First-principles data

At the optPBE-vdW level, Fe2Co in P-3m1 shows a formation energy of -0.05 eV per atom. According to MS-B86bl, GaB3P3Sb in Cm has a formation energy of -0.12 eV per atom. According to MACE-MPA-0 (machine-learned potential), orthorhombic KAuS in No. 63 (remark: doubtful: it relaxed to a cell whose proportions differ from the given one's by over 8%) has a formation energy of -0.77 eV per atom. According to r2SCAN+D3(BJ), monoclinic Sc2S2O6ClF in No. 6 (remark: doubtful: it includes the strain energy of another functional's geometry) has a formation energy of -2.44 eV per atom. At the HSE06 level, hexagonal Au3InSb in No. 187 shows a formation energy of 0.04 eV per atom. At the LAK level, rhombohedral Pt3S8 in No. 148 (remark: doubtful: it includes the strain energy of another functional's geometry) shows a formation energy of -0.20 eV per atom. At the rVV10+SOC level, ZnCdSe2 in P-4m2 shows a formation energy of -0.61 eV per atom. At the r²SCAN level, rhombohedral ordered SnS1.75Se0.25 in No. 160 shows a formation energy of -0.50 eV per atom. At the optPBE-vdW level, cubic Ag3SO4F in No. 215 shows a formation energy of -1.01 eV per atom. At the mBEEF level, In2Al3P2Sb3 in R3m shows a formation energy of -0.29 eV per atom. According to PET-OMat-S (machine-learned potential), MgSnN2 in I41/amd has a formation energy of -0.29 eV per atom. According to LDA, monoclinic B2AlInPAs3 in No. 8 (remark: doubtful: it includes the strain energy of another functional's geometry) has a formation energy of 0.08 eV per atom.